PBEsol+SOC gives SrMn2Sb2 (space group P-3m1) (remark: not the ground state) a computed energy gap of 0.0 eV. WC gives La<sub>2</sub>CuSi<sub>3</sub> (space group P-6m2) a computed energy gap of 0.0 eV. vdW-DF-cx predicts that AuAsS (space group Pnma) has a computed energy gap of 0.0 eV. TASK predicts that CaYAgTe<sub>3</sub> (space group Cmcm) has a computed energy gap of 1.6 eV. HSE06 hybrid DFT predicts that SnPbTi<sub>2</sub>O<sub>6</sub> (space group I4mm) has a computed energy gap of 2.3 eV. r2SCAN meta-GGA gives Hf2GaN (space group Cm) a computed energy gap of 0.0 eV. PBEsol0 gives LuGa<sub>3</sub>SiGe<sub>3</sub>O<sub>14</sub> (space group C2/m) a computed energy gap of 3.7 eV. HSE06 hybrid DFT gives Ti<sub>2</sub>V (space group P-3m1) a computed energy gap of 0.0 eV. HSE06 hybrid DFT gives Cs<sub>2</sub>PuBr<sub>3</sub>Cl<sub>3</sub> (space group P1) a computed energy gap of 2.5 eV. DFT-LDA predicts that HfNiRhIn (space group F-43m) (in the HfRuRhIn lattice) has a computed energy gap of 0.0 eV. HSEsol predicts that Cu<sub>2</sub>ZrTe<sub>3</sub> (space group C2/m) has a computed energy gap of 0.3 eV. TM gives TaInS<sub>2</sub> (space group P-6m2) (uniaxial [0001] strain of +2.4%, laterally clamped) a computed energy gap of 0.0 eV.